Computed values

compound & symmetry & system & theory & remark & result \\
\hline
reduced-density amorphous InGaZnO$_{4}$ (ρ = 5.53 g cm⁻³) & - & Zn atom (bonded to 4 O; 3.98 Å from the defect) (the lower in shift of 2 such) at an O vacancy holding one H (charge -1; as H on metal; the missing O was bonded to 1 Ga and 2 Zn; nearest metals Zn at 1.2 Å, Zn at 1.8 Å, Ga at 1.9 Å, Zn at 3.3 Å and Ga at 3.8 Å) & r²SCAN & not checked against measurements; a learned potential made the glass; it may ionize in a larger cell; metals trap two of the electrons, and in HSE06 such forms are almost never as stable as charge +1; without the cell's charged background, about 0.2 eV higher per unit of positive charge; with the core hole its sign may differ & initial-state Zn 1s binding energy relative to the average for zinc in the defect-free film -0.25 eV; initial-state contribution to the Zn 1s binding energy shift, referenced to the same atom with no defect present -0.24 eV \\
HfF$_{4}$ surface with (100) orientation & - & ligand transfer F* + SiHCl(CH3)2 → Cl* + SiHF(CH3)2, which hands Cl to a top Hf atom (originally bonded to 6 F), 1.52 nm² surface cell & RPBE//r2SCAN+rVV10 & r2SCAN+rVV10 missed its lab check on barriers; a more strongly bound state lies off this path & overall activation energy with desorption included, taken as the largest climb from any state to a later one 1.00 eV \\
amorphous In-Ga-Zn oxide (In:Ga:Zn = 3:1:1) & - & O atom (neighbours Ga at 1.88 Å (which has 4 O), Zn at 2.14 Å (4 O), In at 2.14 Å (5 O), In at 2.18 Å (6 O); 2.6 Å from the defect) at an O vacancy (charge 0; the missing O was bonded to 2 In and 2 Zn; nearest metals Zn at 1.4 Å, Zn at 1.5 Å, In at 2.4 Å, In at 2.6 Å and Zn at 3.6 Å) & r2SCAN ΔSCF & not checked against measurements; a learned potential made the glass & ΔBE(O 1s) relative to the O mean in the defect-free film 0.47 eV \\
cuprite red copper oxide & - & interstitial S diffusion, path: the lowest for long-range travel, charge 0 & r²SCAN & an unconfirmed saddle; not checked against measurements & barrier height for migration 0.84 eV \\
hafnium zirconate & Pc, no. 7 & Ti–H complex (Ti$_{\mathrm{Hf}}$–H$_{\mathrm{i}}$), polar orthorhombic phase, Hf and Zr in alternate (001) planes, charge -2, spin 1/2, about C1 symmetry, nucleus: Zr with 7 O at 2.05 to 2.25 Å, 3.42 Å from the atom with the most spin & DD-PBE0 on HSE06 geometries & hardly checked against measurements for such a metal; the isotropic part is numerically unsure by about 3 MHz; the isotropic part lacks core polarization & a$_{iso}$(⁹¹Zr) -3.88 MHz \\
chlorinated α-Al$_{2}$O$_{3}$(0001), with 5.1 terminal Cl and 5.1 bridging OH per nm² & - & C atom (in C9H24HfN3; bonded to 2 H, N and C; one of 3 alike) of the adsorbed product of the step O-H* + Hf(NEtMe)4 → O-Hf(NEtMe)3* + HNEtMe, 0.73 nm⁻² coverage & PBEsol ΔSCF on r2SCAN+rVV10 geometries & its lab check passed, but had no case like this; the product may have lower forms & C 1s BE (vs. E$_{vac}$ of the adsorbate-free surface, one-point calibration to experiment) 292.21 eV \\
one Ca atom on substrate-free monolayer 1H-WS$_{2}$ with an isolated O_S point defect in the top S sublayer & - & - & r2SCAN+rVV10 & not checked against measurements; assumes that the spin changes freely & penetration barrier from above, relative to the landing site 7.22 eV; activation energy for passing through the sheet from below, starting from the landing site 6.43 eV \\
N on Si's site with added H near the interface of pseudomorphic Si0.75Ge0.25 on Si(001) & - & in the silicon, 7.2 Å away from interface 1 & HSE06 & one site in one model; shallow levels aren't counted & q (E$_{VBM}$ ≤ E$_{F}$ ≤ E$_{CBM}$, Si$_{0.75}$Ge$_{0.25}$) 0.00 e \\
wurtzite AlN & P63mc & vanadium (V, which isn't a vacancy) on Al's site, charge 0, spin 1, about C3v symmetry, nucleus: N with 3 Al at 1.87 to 1.89 Å and 1 V at 1.97 Å, 1.97 Å from the atom with the most spin, mean of 3 alike & HSE06 & - & ¹⁴N A-tensor eigenvalue of smallest magnitude -2.18 MHz; nitrogen-14 hyperfine interaction tensor eigenvalue with the middle absolute value -2.85 MHz; A(¹⁴N) principal value (largest in magnitude) -3.75 MHz; core contribution to A$_{iso}$(¹⁴N) 0.04 MHz \\
hexagonal lanthanum sesquioxide & P$\bar{3}$m1, no. 164 & Y–Y complex (Y$_{\mathrm{La}}$–Y$_{\mathrm{La}}$), charge -1, spin 1/2, about C1 symmetry, nucleus: La with 7 O at 2.31 to 2.74 Å, 3.97 Å from the atom with the most spin & HSE06 & the defect's images may have set the spin's place; the isotropic part lacks core polarization & isotropic HFCC for lanthanum-139 15.4 MHz; axial component T of the ¹³⁹La A-tensor (A∥ = a$_{iso}$ + 2T) 0.36 MHz \\
4H-carborundum & P6$_{3}$mc, no. 186 & B–P complex (B$_{\mathrm{Si}}$–P$_{\mathrm{Si}}$), 4H polytype, charge 0, Cs symmetry, local vibrational mode: the 2nd highest of 3 found about its light atoms, in a phonon gap & PBEsol at r2SCAN's lattice & its lab check passed, but had no case like this; the defect has a further local mode, which wasn't calculated & mode frequency (harmonic) 713 cm-1 \\
NH$_{3}$ adlayer on the Ir(100) surface & - & surface cell area 1.19 nm² & rev-vdW-DF2 & - & average E$_{ads}$ at 0.8 adsorbates/nm², negative for exothermic adsorption -1.39 eV; average E$_{ads}$ at 3.4 adsorbates/nm², negative for exothermic adsorption -1.16 eV; average E$_{ads}$ at 5.0 adsorbates/nm², negative for exothermic adsorption -0.95 eV; average E$_{ads}$ at 6.7 adsorbates/nm², negative for exothermic adsorption -0.77 eV \\
rhombohedral barium metatitanate & - & substitutional Pt impurity at the Ba site & r2SCAN with HSE06 band edges & spin-orbit coupling matters here, and is left out; less sure for a partly filled d or f shell; an unsure finite-size correction; the carriers may be the host's own; a charge may not be stable; the host's gap is unsure & (6+/5+) level relative to the valence band maximum 0.39 eV; (6+/5+) level's depth below the conduction band minimum 3.57 eV \\
the aqueous cleavage of the Si-H bond of SiH(SiH3)2-H (a cluster model of silicon) by HF & - & 2 further explicit waters, etchant at 1 mol/L, associative path & ωB97M-V/C-PCM//B3LYP-D4 & this method missed its lab check; in ωB97M-V/SMD it lies below a neighboring minimum, so is no barrier from that side & ΔG(TS2, Si–H cleavage + H transfer) vs. separated reactants at 25 °C 130.3 kJ mol⁻¹ \\
In-Ga-Zn oxide (amorphous, 10:1:1 metal atomic ratio) & - & O atom (of those within 4 Å) whose 1s level changes most at an O vacancy (charge 0) & LAK ΔSCF on r2SCAN geometries & not checked against measurements; a learned potential made the glass; some sites may ionize in a larger cell; some sites aren't minima in HSE06; some sites include a lasting rearrangement of the glass & mean O 1s core-level binding-energy shift over the 8 sites bonded to 4 In (relative to the O mean in the defect-free film) -0.05 eV \\
extra O atom at an interstitial site near the SiO$_{2}$/Si$_{3}$N$_{4}$ interface & - & z = 0.5 Å into a-SiO$_{2}$ (z = 0 at interface 2), nearest bonded atoms 2 Si at q = +2 and 2 Si at q = -2 & HSE06 & one site in one model; includes a wider rearrangement of the stack; its depth differs with its charge; this method missed its lab check; includes rebonding & ΔQ = (Σ m$_{i}$ ΔR_i²)^½ between charge states 0 and -2 18.2 amu^½ Å \\
As_Si substitution at a Si dangling-bond site with two N and one O neighbours, near the Si$_{4}$O$_{5}$N$_{2}$/Si(001) interface & - & z = 1.9 Å into amorphous Si$_{4}$O$_{5}$N$_{2}$, with z = 0 at interface 1 & r²SCAN & one site in one model; not checked against measurements & passivation reaction energy (negative if exothermic) exchanging atoms with grey As and Si (Fermi level at mid-gap of Si) 1.76 eV \\
zircon-type hafnium(IV) silicate & - & substitutional N impurity at the O site, M$_{tot}$ = 1 μ_B at q = +2, M$_{tot}$ = 0 μ_B at q = +1, metastable state at q = +2 & HISS & one charge is never the lowest (negative U); the same atoms are lower as another defect; the spin is unsure; such values missed their lab check & E$_{em}$ for electron capture at q = +2 (vertical, if radiative) 5.03 eV; vertical excitation energy from the defect level to the CBM, initial charge state +1 8.18 eV; vertical optical ionization energy, hole to the valence band, initial charge state +2 3.17 eV \\
amorphous In2O3 & - & In atom (bonded to 5 O; 3.35 Å from the defect) at an O vacancy (charge +2; the missing O was bonded to 3 In; nearest metals In at 2.1 Å, In at 2.2 Å, In at 2.4 Å, In at 2.8 Å and In at 3.3 Å) & r²SCAN & such values missed their lab check, which had only other elements; a learned potential made the glass & ¹¹⁵In nuclear quadrupole coupling constant (C_Q) 150 MHz; electric field gradient asymmetry parameter 0.57 \\
amorphous oxide of Ga and Zn in the atomic ratio 5:1 & - & O atom (bonded to 2 Ga and 1 Zn; 2.28 Å from the defect) at interstitial H (charge +1; as a hydroxyl; nearest metals Ga at 2.4 Å, Ga at 2.4 Å, Ga at 2.8 Å, Ga at 3.0 Å and Ga at 3.1 Å) & r²SCAN & not checked against measurements; a learned potential made the glass; without the cell's charged background, about 0.2 eV higher per unit of positive charge; with the core hole its sign may differ & initial-state O 1s binding energy relative to the average for oxygen in the defect-free film -0.12 eV; initial-state contribution to the O 1s binding energy shift, referenced to the same atom with no defect present 0.25 eV \\
Si(110) surface with every top-layer atom capped by a single H & - & recoil ejection of H from the surface, outermost H held by 1 H-Si bond to the surface, knocked at 50° to the outward normal with a random open azimuth, 4.133 eV recoil, single trajectory, 1.25 nm² slab cell, 0 K & r2SCAN molecular dynamics & - & kinetic energy of H along the surface normal at t = 3.42 fs 0.77 eV; kinetic energy of H along the surface normal at t = 10.81 fs 0.06 eV; kinetic energy of H along the surface normal at t = 30.18 fs 0.04 eV; kinetic energy of H along the surface normal at t = 50.49 fs 0.02 eV; kinetic energy of H along the surface normal at t = 79.04 fs 0.01 eV \\
amorphous oxide of In and Ga in the atomic ratio 1:2 & - & O atom (bonded to 2 In and 2 Ga; 3.93 Å from the defect) at an O vacancy (charge +2; the missing O was bonded to 1 In and 2 Ga; nearest metals Ga at 2.1 Å, Ga at 2.4 Å, Ga at 2.8 Å, In at 3.2 Å and Ga at 3.4 Å) & r²SCAN & not checked against measurements; a learned potential made the glass; includes a lasting rearrangement of the glass; without the cell's charged background, about 0.2 eV higher per unit of positive charge; with the core hole its sign may differ & initial-state O 1s binding energy relative to the average for oxygen in the defect-free film 0.21 eV; initial-state contribution to the O 1s binding energy shift, referenced to the same atom with no defect present 0.27 eV \\
the reaction CFO* → CF* + O* on Pt(111) & - & - & optB88-vdW//rev-vdW-DF2 & not checked against measurements & Δ$_{r}$E for separately adsorbed species 0.56 eV \\
pristine Ag(111) & - & ordered monolayer of the phosphonic acid C11H25O3P (R-PO(OH)2 → RPO3H* + ½ H2, R = undecyl), 3.47 × 10¹⁴ molecules/cm², 1 per cell & BEEF-vdW on rev-vdW-DF2 geometries & not checked against measurements & reaction energy per molecule relative to the uncoated surface and gas-phase molecules (negative = favorable) -1.40 eV; surface work function prior to functionalisation 4.68 eV \\